Computed values

[HSE06] 3R-InCuO2, In-site Gd, sublattice concentration 1/7: computed maximum bandgap in the neighbourhood of the Fermi energy = 1.950 eV, computed E_LUMO − E_HOMO = 1.950 eV, net μ_spin per cell = 7 μ_B, max. atomic spin moment ms = 6.925 μ_B
[r2SCAN] AlAu4Sc2Mg (R-3m, rhombohedral), Mg-site In, sublattice concentration 1/4: mean density of states in a window of roughly ±0.4 eV centred on EF = 0.426 states/eV per atom
[r2SCAN] ZnTi2O (Cmcm, orthorhombic): volume = 12.5 A^3/atom
[r2SCAN] kesterite-type ZnCu2SiS4: average electron effective mass = 0.25 m0
[PBEsol] NiFe2Mn (R-3m, rhombohedral), (11-20) face, 7.3 Å slab (remark: doubtful): surface energy γ = 3.08 J/m^2
[PET-OMat-S (machine-learned potential)] FeLaCN (P4/nmm, tetragonal): E_form = -0.61 eV per atom
[r2SCAN+SOC] RhLaSi (P213, cubic), Si-site Ge, sublattice concentration 1/8 (remark: doubtful: it includes the strain energy of another functional's geometry): energy of substitution = 0.25 eV
[TM] CdSbO3 (R3, rhombohedral): volume = 13.5 A^3/atom